| crystal | symmetry | case | method | remark | surface energy γ [J/m²] |
|---|---|---|---|---|---|
| AlSbO4 | Pna21, No. 33 | (110) facet | r2SCAN+rVV10 | - | 1.75 |
| Cd30SnSe16S16 | Cm, No. 8 | (100) facet | r2SCAN+rVV10 | may be polar | 0.56 |
| LaB2C2 | P4/mbm | (112) surface | r2SCAN+rVV10 | - | 1.93 |
| RuOsTe4 | P21/c, No. 14 | (10-1) facet | r2SCAN+rVV10 | - | 1.50 |
| PbY8Ta3O21 | C2, No. 5 | (20-1) facet | DFT (r2SCAN) | - | 1.21 |
| Zr3Ta2Ga3C | P63/mcm | (11-20) surface | DFT (PBEsol) | - | 2.20 |
| Ag2CrGe8Te11 | P1, No. 1 | (011) facet | DFT (r2SCAN) | - | 0.24 |
| La2Cu2Te | R-3m, No. 166 | (01-12) facet | DFT (r2SCAN) | - | 0.80 |
| kesterite Cu2ZnGeS4 | - | (112) facet | DFT (r2SCAN) | may be polar | 0.61 |
| Sc5Hf2Ta3Os10 | I4/mmm, No. 139 | (100) facet | DFT (r2SCAN) | - | 2.85 |
| Al2Cr3N6 | P6322 | (11-20) surface | DFT (r2SCAN) | - | 2.56 |
| CaAl3 | Cmcm, No. 63 | (132) facet | DFT (r2SCAN) | - | 0.78 |
| FeTaSb7(BF4)7F36 | Pm, No. 6 | (10-1) facet | r2SCAN+rVV10 | - | 0.18 |
| Al3BC | P63/mmc, No. 194 | (0001) facet | DFT (r2SCAN) | may be polar | 1.81 |
| LiAlGe2P4 | I-4, No. 82 | (100) facet | DFT (r2SCAN) | - | 0.77 |
| Cu2NiAl | F-43m, No. 216 | (111) facet, non-spin-polarized | DFT (r2SCAN) | - | 1.96 |
| CaY2Se4 | I-42d, No. 122 | (111) facet | r2SCAN+rVV10 | perhaps lowered by a distortion | 0.81 |
| RuTaO4 | I41md | (112) surface | DFT (r2SCAN) | - | 1.60 |
| NiIn3 | I4/mmm, No. 139 | (001) facet, non-spin-polarized | RPBE | - | 0.29 |
| B3AsP2 | P3m1, No. 156 | (10-11) facet | DFT (r2SCAN) | may be polar | 1.87 |
| LiHfRh4Ga2 | P4/mmm, No. 123 | (111) facet | DFT (r2SCAN) | - | 2.03 |
| orthorhombic BeSiN2 | - | (100) facet | DFT (r2SCAN) | - | 2.60 |
| Au4Ti3O8 | R-3m | (02-21) surface | DFT (r2SCAN) | may be polar | 0.95 |
| rosiaite (PbSb2O6) | - | (0001) facet | DFT (r2SCAN) | - | 0.42 |